Q: What does DFT-r2SCAN give for an O atom (bonded to 2 In, 1 Ga and 1 Zn at 2.03 to 2.18 Å) in low-density amorphous InGaZnO₄ (5.53 g/cm³) (no defects, quench #1) (remark: such values missed their lab check; a learned potential made the glass)?
A: The quadrupole coupling C_Q of ¹⁷O is -2.30 MHz and the field-gradient asymmetry η is 0.79.

Task: estimate the r2SCAN ΔSCF result for Sn on Si's site next to interstitial Cu in alpha-quartz SiO2 (space group P3221) (charge +1, atom: O with 1 Si at 1.65 Å, 1 Cu at 1.89 Å and 1 Sn at 1.99 Å, 1.9 Å from the defect) (remark: such values missed their lab check).
Answer: core-level O 1s binding-energy shift (relative to the perfect crystal) 1.13 eV, initial-state part of the O 1s shift (relative to the perfect crystal) 1.89 eV and final-state (screening) part of the O 1s shift (relative to the perfect crystal) -0.76 eV

Q: What does HSE06 on r2SCAN geometries give for an H atom (neighbours In at 1.83 Å (which has 5 O), In at 2.09 Å (3 O); nearest O at 2.43 and 2.53 Å) at an O vacancy holding one H (charge -1; as H on metal; the missing O was bonded to 3 In; nearest metals In at 1.4 Å, In at 2.1 Å, In at 2.3 Å, Zn at 2.9 Å and Zn at 3.3 Å) in a-In–Ga–Zn–O with cation ratio In:Ga:Zn = 4:2:3 (remark: such values missed their lab check, which had only other elements; a learned potential made the glass; it may ionize in a larger cell; metals trap two of the electrons, and in HSE06 such forms are almost never as stable as charge +1)?
A: The quadrupole coupling C_Q of ²H is 0.052 MHz and the field-gradient asymmetry η is 0.22.

Q: What does r2SCAN with HSE06 band edges give for Ga on Si's site in β-Si3N4 (space group P63/m) (remark: this method missed its lab check)?
A: The highest stable charge is 0.00 e and the lowest stable charge is -1 e.

Task: estimate the LAK on r2SCAN geometries result for an In atom (bonded to 6 O at 2.09 to 2.35 Å) in amorphous In-Ga-Zn oxide (In:Ga:Zn = 5:1:3) (defect-free, quenched sample 4) (remark: such values missed their lab check, which had only other elements; a learned potential made the glass).
Answer: quadrupole coupling C_Q of ¹¹⁵In -124 MHz

Task: estimate the r2SCAN on r2SCAN+rVV10 geometries result for a surface O atom (bonded to 3 Al; accepting an H bond from O; 2.9 Å below the adsorbate-free surface's top heavy atom) beside reacted SiHCl3 (split into Cl2H2OSi (with OH from the slab, with no bond to the surface) and Cl (on Al)) on amorphous Al₂O₃ with 7.2 OH groups/nm² (adsorbate coverage of 0.90 per nm²) (remark: one small patch, and a learned potential made the glass; the surface is metastable, as it has a lower form; other products may be lower).
Answer: Bader charge of O (ground state) -1.64 e and Bader charge of O (with the core hole, counting its charge) -0.94 e

Q: What does RPBE on r2SCAN geometries give for As on Cu's site at the top of the slip by 1/6[11-2] on (111) in Cu (space group Fm-3m) (remark: not checked against measurements)?
A: The segregation energy (on the site nearest the fault plane, negative if bound) is -0.111 eV.

Q: What does scalar-relativistic r2SCAN give for a pair of neutral He and Ne atoms in vacuum (lowest-lying electronic state obtained)?
A: The highest occupied orbital energy (2 Å apart) is -13.71 eV, the highest occupied orbital energy (2.2 Å apart) is -13.85 eV and the highest occupied orbital energy (2.4 Å apart) is -13.92 eV.